Calculations on an R-stacked bilayer of trigonal prismatic WSe2 with the top-layer anions directly above the bottom-layer metal atoms (planes listed from the bottom, A/B/C for anions, doped via symmetric top and back gates, Fermi-Dirac smearing of 300 K, atomic coordinates frozen) with LDA (remark: not checked against measurements; rough if the carriers fill a light pocket) yield a Fermi-level offset E_F − E_v at a p-type sheet carrier concentration of 3×10¹³ cm⁻² of -53 meV, a Fermi-level offset E_F − E_v at a p-type sheet carrier concentration of 1×10¹³ cm⁻² of -1 meV, a Fermi-level offset E_F − E_v at a p-type sheet carrier concentration of 0.3×10¹³ cm⁻² of 38 meV, a Fermi level position with respect to the CBM for 0.3×10¹³ electrons/cm² of -66 meV, a Fermi level position with respect to the CBM for 1×10¹³ electrons/cm² of -32 meV and a Fermi level position with respect to the CBM for 3×10¹³ electrons/cm² of 4 meV.
With rev-vdW-DF2, we obtain for an R-stacked bilayer of trigonal prismatic WS2 with the top-layer anions directly above the bottom-layer metal atoms (planes listed from the bottom, A/B/C for anions, doped via symmetric top and back gates, Fermi-Dirac smearing of 300 K, atomic coordinates frozen) (remark: not checked against measurements; rough if the carriers fill a light pocket) a Fermi-level offset E_F − E_v at a p-type sheet carrier concentration of 3×10¹³ cm⁻² of -72 meV, a Fermi-level offset E_F − E_v at a p-type sheet carrier concentration of 1×10¹³ cm⁻² of -11 meV, a Fermi-level offset E_F − E_v at a p-type sheet carrier concentration of 0.3×10¹³ cm⁻² of 30 meV, a Fermi level position with respect to the CBM for 0.3×10¹³ electrons/cm² of -82 meV, a Fermi level position with respect to the CBM for 1×10¹³ electrons/cm² of -49 meV and a Fermi level position with respect to the CBM for 3×10¹³ electrons/cm² of -14 meV.
Calculations on multilayer MoSe2 (N = 4 layers) in AbA/BcB/CaC/AbA registry (planes listed from the bottom, A/B/C for anions, doped via symmetric top and back gates, Fermi-Dirac smearing of 300 K, atomic coordinates frozen) with rev-vdW-DF2 (remark: not checked against measurements; rough if the carriers fill a light pocket) yield a Fermi-level offset E_F − E_v at a p-type sheet carrier concentration of 3×10¹³ cm⁻² of -57 meV, a Fermi-level offset E_F − E_v at a p-type sheet carrier concentration of 1×10¹³ cm⁻² of -9 meV, a Fermi-level offset E_F − E_v at a p-type sheet carrier concentration of 0.3×10¹³ cm⁻² of 31 meV, a Fermi level position with respect to the CBM for 0.3×10¹³ electrons/cm² of -69 meV, a Fermi level position with respect to the CBM for 1×10¹³ electrons/cm² of -36 meV and a Fermi level position with respect to the CBM for 3×10¹³ electrons/cm² of -2 meV.
With r²SCAN+rVV10, we obtain for a 3-layer stack of BN in Ab Bc Ca stacking (planes listed from the bottom, A/B/C for anions, doped via symmetric top and back gates, Fermi-Dirac smearing of 300 K, atomic coordinates frozen) (remark: not checked against measurements; rough if the carriers fill a light pocket) a Fermi-level offset E_F − E_v at a p-type sheet carrier concentration of 3×10¹³ cm⁻² of 2 meV, a Fermi-level offset E_F − E_v at a p-type sheet carrier concentration of 1×10¹³ cm⁻² of 29 meV and a Fermi-level offset E_F − E_v at a p-type sheet carrier concentration of 0.3×10¹³ cm⁻² of 56 meV.
Calculations on a parallel bilayer of MoS2 in AbA BcB stacking (sites lettered from the bottom, anions in capitals, doped by two symmetric gates, carriers at 300 K, atoms held fixed) with LDA (remark: not checked against measurements; rough if the carriers fill a light pocket) yield a Fermi-level offset E_F − E_v at a p-type sheet carrier concentration of 3×10¹³ cm⁻² of -70 meV, a Fermi-level offset E_F − E_v at a p-type sheet carrier concentration of 1×10¹³ cm⁻² of -9 meV, a Fermi-level offset E_F − E_v at a p-type sheet carrier concentration of 0.3×10¹³ cm⁻² of 31 meV, a Fermi level position with respect to the CBM for 0.3×10¹³ electrons/cm² of -75 meV, a Fermi level position with respect to the CBM for 1×10¹³ electrons/cm² of -42 meV and a Fermi level position with respect to the CBM for 3×10¹³ electrons/cm² of -8 meV.